* Rh2Se3 in Pbcn: r²SCAN+rVV10 magnetic moment per atom 0.00 μB/atom
* CrPS4 in C2/m: DFT-PBE magnetic moment per atom 0.50 μB/atom
* pyrite-type ruthenium disulphide in Pa$\bar{3}$: DFT-r2SCAN magnetic moment per atom 0.00 μB/atom
* Cd$_2$Ba$_3$O$_4$Br$_2$ in I4/mmm: DFT-HSE06 magnetic moment per atom 0.00 μB/atom
* TcMo$_2$B$_2$ in P4/mbm: DFT-r2SCAN magnetic moment per atom 0.00 μB/atom
* ordered Ge$_{0.2}$Si$_{0.8}$ in I4$_1$/a: DFT-r2SCAN magnetic moment per atom 0.00 μB/atom
* LiPF$_6$ (lithium hexafluorophosphate) in Fm$\bar{3}$m: r²SCAN0 magnetic moment per atom 0.00 μB/atom
* Li$_2$Rb$_3$Cs$_2$F$_7$ in I4/mmm: r²SCAN+rVV10 magnetic moment per atom 0.00 μB/atom
* TaRuB in Pmma: DFT-r2SCAN magnetic moment per atom 0.00 μB/atom
* RbScO2 in P63/mmc: DFT-r2SCAN magnetic moment per atom 0.00 μB/atom
* CrI$_2$ (chromium diiodide) in I4$_1$/amd: r²SCAN+rVV10 magnetic moment per atom 0.00 μB/atom
* ReCoLa$_2$O$_6$ in P2$_1$/c: DFT-r2SCAN (remark: the magnetic order is undecided) magnetic moment per atom 0.00 μB/atom
* NbThSe$_2$Br$_6$ in C2/m: r²SCAN+rVV10 magnetic moment per atom 0.00 μB/atom
* Re$_2$B$_2$P in P6$_3$/mmc: DFT-PBE magnetic moment per atom 0.00 μB/atom
* SnVF6 in R-3: r²SCAN+U (remark: the magnetic order is undecided) magnetic moment per atom 0.38 μB/atom
* BaKTe$_4$ in P4/nbm: DFT-r2SCAN magnetic moment per atom 0.00 μB/atom
* BaCaCl4 in P21/c: r²SCAN+rVV10 magnetic moment per atom 0.00 μB/atom
* ScSI in Pmmn: r²SCAN+D4 magnetic moment per atom 0.00 μB/atom
* AgWF₈ in P2₁/m, #11: r²SCAN+U magnetic moment per atom 0.00 μB/atom
* CaCdSb2 in Pnma: r²SCAN+rVV10 magnetic moment per atom 0.00 μB/atom
* HfS$_2$ (hafnium disulphide) in P6$_3$/mmc: HSE06+D3 magnetic moment per atom 0.00 μB/atom
* AgK$_6$O$_2$Cl in P4/mmm: DFT-HSE06 magnetic moment per atom 0.00 μB/atom
* rhombohedral LaAlO3 in R-3c: r²SCANh magnetic moment per atom 0.00 μB/atom
* AlCu$_4$K$_4$F$_{15}$ in Pm: DFT-HSE06 magnetic moment per atom 0.00 μB/atom